Computed values

r2SCAN+DMFT at 600 K with a fixed double counting run on orthorhombic Fe3Mn5 (Cmmm) finished: relative change in resistivity for a tenfold reduction in the assumed scattering rate = 14 %, paramagnetic-state power factor at 600 K from dynamical mean-field theory = 0.0 μW/(cm K²), paramagnetic DMFT electronic thermal conductivity at 600 K = 20.7 W/mK
r2SCAN+DMFT at 600 K with J = 0.85 eV and a fixed double counting run on hexagonal Sn4Mn6SmGe2 (P6/mmm), j: 0.85, double counting: fixed, bands: r2scan, kelvin: 600 finished: relative change in resistivity for a tenfold reduction in the assumed scattering rate = 1 %, paramagnetic-state power factor at 600 K from dynamical mean-field theory = 0.0 μW/(cm K²), paramagnetic DMFT electronic thermal conductivity at 600 K = 6.9 W/mK
r2SCAN+DMFT at 600 K with a fixed double counting run on cubic Fe17Mn12 (I-43m) finished: relative change in resistivity for a tenfold reduction in the assumed scattering rate = 4 %, paramagnetic-state power factor at 600 K from dynamical mean-field theory = 1.0 μW/(cm K²), paramagnetic DMFT electronic thermal conductivity at 600 K = 13.8 W/mK
r2SCAN+DMFT at 600 K with a fixed double counting run on tetragonal Al4Fe3Mn2 (I4/mmm), double counting: fixed, bands: r2scan, kelvin: 600 finished: relative change in resistivity for a tenfold reduction in the assumed scattering rate = 16 %, paramagnetic-state power factor at 600 K from dynamical mean-field theory = 0.1 μW/(cm K²), electron thermal conductivity at 600 K from dynamical mean-field theory = 13.47 W/mK
r2SCAN+DMFT at 600 K with a fixed double counting run on Cr3AlB4 (Pmmm) finished: relative change in resistivity for a tenfold reduction in the assumed scattering rate = 78 %
r2SCAN+DMFT at 600 K with a fixed double counting run on hexagonal GaCo3 (P63/mmc) finished: relative change in resistivity for a tenfold reduction in the assumed scattering rate = 53 %
r2SCAN+DMFT at 600 K with a fixed double counting run on tetragonal Co3MoTi4 (P4/mmm) finished: relative change in resistivity for a tenfold reduction in the assumed scattering rate = 74 %
r2SCAN+DMFT at 600 K with a fixed double counting run on ε-Al8Fe5 finished: relative change in resistivity for a tenfold reduction in the assumed scattering rate = 6 %, paramagnetic DMFT electronic thermal conductivity at 600 K = 7.1 W/mK
r2SCAN+DMFT at 600 K run on CaCoN (P42/mmc), double counting: following, bands: r2scan, kelvin: 600 finished: relative change in resistivity for a tenfold reduction in the assumed scattering rate = 21 %, paramagnetic-state power factor at 600 K from dynamical mean-field theory = 0.3 μW/(cm K²), paramagnetic DMFT electronic thermal conductivity at 600 K = 8.9 W/mK
r2SCAN+DMFT at 600 K with a fixed double counting run on orthorhombic Mn2VB4 (Immm) finished: relative change in resistivity for a tenfold reduction in the assumed scattering rate = 18 %, paramagnetic-state power factor at 600 K from dynamical mean-field theory = 0.1 μW/(cm K²), paramagnetic DMFT electronic thermal conductivity at 600 K = 15.8 W/mK
r2SCAN+DMFT at 600 K with a fixed double counting run on orthorhombic Co3Mn2Si (Cmmm) finished: relative change in resistivity for a tenfold reduction in the assumed scattering rate = 12 %, paramagnetic-state power factor at 600 K from dynamical mean-field theory = 0.0 μW/(cm K²), paramagnetic DMFT electronic thermal conductivity at 600 K = 8.6 W/mK
r2SCAN+DMFT at 600 K run on monoclinic dicalcium ruthenate (Ca2RuO4) (P21/c) finished: relative change in resistivity for a tenfold reduction in the assumed scattering rate = 20 %, paramagnetic DMFT electronic thermal conductivity at 600 K = 2.3 W/mK
r2SCAN+DMFT at 600 K with a fixed double counting run on orthorhombic NiFe2B (Pnma) finished: relative change in resistivity for a tenfold reduction in the assumed scattering rate = 7 %, paramagnetic DMFT electronic thermal conductivity at 600 K = 12.1 W/mK
r2SCAN+DMFT at 600 K run on pyrochlore Ru2Tl2O7 finished: relative change in resistivity for a tenfold reduction in the assumed scattering rate = 10 %, paramagnetic DMFT electronic thermal conductivity at 600 K = 4.4 W/mK, paramagnetic-state power factor at 600 K from dynamical mean-field theory = 0.7 μW/(cm K²)
r2SCAN+DMFT at 600 K with a fixed double counting run on rhombohedral Mn3V3Si2 (R3m), double counting: fixed, bands: r2scan, kelvin: 600 finished: relative change in resistivity for a tenfold reduction in the assumed scattering rate = 51 %
r2SCAN+DMFT at 600 K with a fixed double counting run on triclinic Fe2Mn13 (P-1) finished: relative change in resistivity for a tenfold reduction in the assumed scattering rate = 4 %, paramagnetic-state power factor at 600 K from dynamical mean-field theory = 0.1 μW/(cm K²), paramagnetic DMFT electronic thermal conductivity at 600 K = 12.2 W/mK
r2SCAN+DMFT at 600 K with a fixed double counting run on cubic AlNi6Co (Fm-3m), double counting: fixed, bands: r2scan, kelvin: 600 finished: relative change in resistivity for a tenfold reduction in the assumed scattering rate = 42 %, paramagnetic DMFT electronic thermal conductivity at 600 K = 40.7 W/mK
r2SCAN+DMFT at 600 K with a fixed double counting run on cubic Ni16Mn6As7 (Fm-3m) finished: relative change in resistivity for a tenfold reduction in the assumed scattering rate = 15 %, paramagnetic-state power factor at 600 K from dynamical mean-field theory = 2.8 μW/(cm K²), paramagnetic DMFT electronic thermal conductivity at 600 K = 9.4 W/mK
r2SCAN+DMFT at 600 K with a fixed double counting run on tetragonal CoFeMn6 (P4/mmm) finished: relative change in resistivity for a tenfold reduction in the assumed scattering rate = 7 %, paramagnetic-state power factor at 600 K from dynamical mean-field theory = 0.0 μW/(cm K²), paramagnetic DMFT electronic thermal conductivity at 600 K = 16.2 W/mK
r2SCAN+DMFT at 600 K with a fixed double counting run on rhombohedral Co9Sc2Th (R-3m) finished: relative change in resistivity for a tenfold reduction in the assumed scattering rate = 53 %
r2SCAN+DMFT at 600 K with a fixed double counting run on orthorhombic FeCrAs2 (Pnnm) finished: relative change in resistivity for a tenfold reduction in the assumed scattering rate = 14 %, paramagnetic-state power factor at 600 K from dynamical mean-field theory = 2.5 μW/(cm K²), paramagnetic DMFT electronic thermal conductivity at 600 K = 9.8 W/mK
PBEsol+DMFT at 600 K run on RbLa2Mn2O7 (I4/mmm), double counting: following, bands: pbesol, kelvin: 600 finished: relative change in resistivity for a tenfold reduction in the assumed scattering rate = 6 %, paramagnetic-state power factor at 600 K from dynamical mean-field theory = 0.0 μW/(cm K²), paramagnetic DMFT electronic thermal conductivity at 600 K = 0.5 W/mK
r2SCAN+DMFT at 600 K with J = 0.55 eV and a fixed double counting run on cubic AlMn3C (Pm-3m), j: 0.55, double counting: fixed, bands: r2scan, kelvin: 600 finished: relative change in resistivity for a tenfold reduction in the assumed scattering rate = 30 %, paramagnetic DMFT electronic thermal conductivity at 600 K = 10.0 W/mK
r2SCAN+DMFT at 600 K with a fixed double counting run on monoclinic PtMnSb6 (C2/m) finished: relative change in resistivity for a tenfold reduction in the assumed scattering rate = 15 %, electron thermal conductivity at 600 K from dynamical mean-field theory = 3.7 W/mK
r2SCAN+DMFT at 600 K with a fixed double counting run on tetragonal Fe4Si (I4/m) finished: relative change in resistivity for a tenfold reduction in the assumed scattering rate = 10 %, electron thermal conductivity at 600 K from dynamical mean-field theory = 15.7 W/mK
r2SCAN+DMFT at 600 K with a fixed double counting run on Fe4CoSiB2 (I4/mcm) finished: relative change in resistivity for a tenfold reduction in the assumed scattering rate = 14 %, paramagnetic DMFT electronic thermal conductivity at 600 K = 11.8 W/mK
r2SCAN+DMFT at 600 K with a fixed double counting run on Mn6FeRh (P4/mmm) finished: relative change in resistivity for a tenfold reduction in the assumed scattering rate = 4 %, paramagnetic-state power factor at 600 K from dynamical mean-field theory = 0.0 μW/(cm K²), paramagnetic DMFT electronic thermal conductivity at 600 K = 12.3 W/mK
r2SCAN+DMFT at 600 K with a fixed double counting run on tetragonal Co4Fe5 (I4/mmm) finished: relative change in resistivity for a tenfold reduction in the assumed scattering rate = 9 %, paramagnetic-state power factor at 600 K from dynamical mean-field theory = 0.1 μW/(cm K²), paramagnetic DMFT electronic thermal conductivity at 600 K = 20.9 W/mK
r2SCAN+DMFT at 600 K run on Bi3Ru3O11 (Pn-3) finished: relative change in resistivity for a tenfold reduction in the assumed scattering rate = 33 %, paramagnetic DMFT electronic thermal conductivity at 600 K = 2.6 W/mK
r2SCAN+DMFT at 600 K with a fixed double counting run on cubic Co7Fe (Fm-3m) finished: relative change in resistivity for a tenfold reduction in the assumed scattering rate = 41 %, paramagnetic DMFT electronic thermal conductivity at 600 K = 49.6 W/mK
r2SCAN+DMFT at 600 K with a fixed double counting run on monoclinic AlMn6Si (C2/m), double counting: fixed, bands: r2scan, kelvin: 600 finished: relative change in resistivity for a tenfold reduction in the assumed scattering rate = 2 %, paramagnetic-state power factor at 600 K from dynamical mean-field theory = 0.2 μW/(cm K²), paramagnetic DMFT electronic thermal conductivity at 600 K = 9.2 W/mK
r2SCAN+DMFT at 600 K run on hexagonal Ti3AlN2 (P63/mmc) finished: relative change in resistivity for a tenfold reduction in the assumed scattering rate = 84 %